Calculated properties

F-for-O substitution in amorphous In-Ga oxide with 1 In to every 1 Ga, O site, originally CN = 3 with r(O–In) = 2.05, 2.06, 2.09 Å by r²SCAN (remark: a learned potential made the glass; not checked against measurements; one site in one model; the ion has left its site, so it's more like an interstitial near a neutral vacancy) -> transition level (+1/-1) below E<sub>c</sub> -0.76 eV
gallium arsenide, As self-interstitial (As<sub>i</sub>), charge -1, atom: Ga with 4 As at 2.34 to 2.49 Å, 2.3 Å from the defect by r2SCAN ΔSCF (remark: such values missed their lab check, which had only other elements; one k-point can split like atoms by about 0.3 eV) -> binding-energy shift of the Ga 2p photoemission peak from its position in the defect-free material -0.58 eV, initial-state contribution to the Ga 2p core-level shift relative to the perfect crystal -0.48 eV, final-state term of the Ga 2p CLS (referenced to the defect-free bulk) -0.10 eV